{"formula": "silver phosphate (Ag₃PO₄)", "sg": "I4̄2m, #121", "xc": "PBEsol", "frequency of the lowest Γ-point optical mode (negative values denote imaginary frequencies) [cm-1]": -51.65}
{"formula": "Ca6 Ge2 O1", "sg": "Fm3̄m, #225", "xc": "SG4", "computed band gap [eV]": 0.22}
{"formula": "Al2 Mn1 Ti1", "sg": "P4/mmm, #123", "xc": "PBEsol", "density of electronic states g(E) within roughly 0.4 eV on either side of the Fermi level [states/eV per atom]": 0.747, "spin polarization near the Fermi level [%]": -19.65, "maximum site-projected spin moment [μ_B]": 2.284}
{"formula": "As3 Mg3 W1", "sg": "Cmcm, #63", "xc": "HSE06", "enthalpy of formation [eV per atom]": -0.07}
{"formula": "Cd2HgZnSe4", "sg": "I-4", "xc": "PBEsol", "modulus of rigidity (Hill average) [GPa]": 17.72, "polycrystalline Young's modulus (Hill) [GPa]": 48.00, "highest zone-center phonon frequency of the computed cell [cm-1]": 205.2, "ΔE_mix vs. I4̄2m Hg₃ZnSe₄ and I4̄2m Cd₃ZnSe₄ [meV per atom]": 1.834, "ν_VRH": 0.354, "isotropic aggregate V_P [km/s]": 3.537}
{"formula": "CrSn2", "sg": "P6222", "xc": "SevenNet-l3i5 (machine-learned potential)", "remark": "not the ground state; without LO-TO splitting", "highest-frequency Γ mode without LO–TO splitting [cm-1]": 157}
{"formula": "Ag1 Al2 Pt2 Ru1", "sg": "P4̄m2, #115", "xc": "HSE06", "density of electronic states g(E) within roughly 0.2 eV on either side of the Fermi level [states/eV per atom]": 0.421, "modulus of rigidity (Hill average) [GPa]": 24.50, "polycrystalline Young's modulus (Hill) [GPa]": 69.77, "elastic stiffness c11 [GPa]": 165.2, "elastic stiffness c12 [GPa]": 146.8, "elastic stiffness c13 [GPa]": 145.3}
{"formula": "Al1 C1 N1 Nb3", "sg": "P3̄m1, #164", "xc": "PET-OMAD-S (machine-learned potential)", "elastic stiffness c44 [GPa]": 140.5, "ν_VRH": 0.269, "isotropic aggregate V_P [km/s]": 6.887, "polycrystalline shear wave velocity [km/s]": 3.871, "Debye characteristic temperature from elastic data [K]": 544.8}
{"formula": "C2 Na2 Pd1", "sg": "P3̄m1, #164", "xc": "PBEsol", "mean atomic volume [A^3/atom]": 17.9}
{"formula": "Ag1 Mg1 Rb1 Te2", "sg": "I4̄m2, #119", "xc": "r2SCAN", "remark": "without LO-TO splitting", "highest-frequency Γ mode without LO–TO splitting [cm-1]": 251}
{"formula": "Ga1 In1 O8 W2", "sg": "Imm2, #44", "xc": "r2SCAN", "remark": "without LO-TO splitting", "highest-frequency Γ mode without LO–TO splitting [cm-1]": 770}
{"formula": "Au1 Cr1 Se2", "sg": "R3m, #160", "xc": "HSE06", "frequency of the lowest Γ-point optical mode (negative values denote imaginary frequencies) [cm-1]": -39.73}
{"formula": "Hg4 S3 Se2 Zn1", "sg": "R3m, #160", "case": "lattice parameters set to Cd₄ZnS₃Se₂ values", "xc": "HSE06", "computed band gap [eV]": 0.34}
{"formula": "Bi1 Mo1 N3", "sg": "Cmcm, #63", "case": "(001) biaxial strain, ε = -2%", "xc": "PBEsol", "remark": "doubtful: the gap is so narrow that the bands may be crossed or inverted", "computed minimum direct energy gap [eV]": 0.967}
{"formula": "Ag2 Cu3 Ir1", "sg": "P3̄m1, #164", "xc": "PBEsol", "mean atomic volume [A^3/atom]": 13.7}
{"formula": "In2Al2P3As", "sg": "P-4m2", "case": "+3% uniaxial strain along [110], other dimensions held", "xc": "PET-MAD-S 1.6 (machine-learned potential)", "remark": "without LO-TO splitting", "highest-frequency Γ mode without LO–TO splitting [cm-1]": 409}
{"formula": "zinc molybdate (ZnMoO₄)", "sg": "P2₁/c, #14", "case": "(001) biaxial strain, ε = -1.5%", "xc": "PBEsol", "computed minimum direct energy gap [eV]": 4.228, "experiment": "unstrained ZnMoO4 (wolframite, P2/c): band gap = 3.22 eV"}
{"formula": "Al3 As2 In1 Sb2", "sg": "R3m, #160", "xc": "PBEsol", "Debye characteristic temperature from elastic data [K]": 284.8}
{"formula": "B1 Pt2", "sg": "P6₃/mmc, #194", "case": "(0001) biaxial strain, ε = +1.5%", "xc": "PBEsol", "remark": "without LO-TO splitting", "highest-frequency Γ mode without LO–TO splitting [cm-1]": 521}
{"formula": "Ra3 S4 Sr1", "sg": "Cmmm, #65", "xc": "PBEsol", "remark": "without LO-TO splitting", "highest-frequency Γ mode without LO–TO splitting [cm-1]": 235}
{"formula": "Al3PBi2", "sg": "P3m1", "xc": "PET-OMAD-S (machine-learned potential)", "compression modulus [GPa]": 50}
{"formula": "Zr2WMo3", "sg": "R-3m", "xc": "rev-vdW-DF2", "mean atomic volume [A^3/atom]": 18.1}
{"formula": "Hg1 Pb1 S4 Zn2", "sg": "R3m, #160", "xc": "TASK", "hole effective mass (harmonic mean over directions) [mₑ]": 0.588}
{"formula": "I2Br", "sg": "C2", "case": "+2% uniaxial strain along [010]", "xc": "rVV10", "computed band gap [eV]": 0.91}